Calculated properties

DFT-PBEsol run on TaCo₂Ga (space group P4/mmm) finished: total magnetic moment per atom = 0.33 μB per atom
DFT-PBEsol run on PtCo4Ni3 (space group P3m1) finished: mean atomic volume = 11.2 Å³ per atom
rev-vdW-DF2 run on GeIn₄STe₆ (space group P3̄m1) finished: density of states N(E) averaged over approximately EF ± 0.4 eV = 0.391 states/eV per atom
SOGGA run on Ag2Cu4Pt (space group Imm2) finished: density of states N(E) averaged over approximately EF ± 0.2 eV = 0.331 states/eV per atom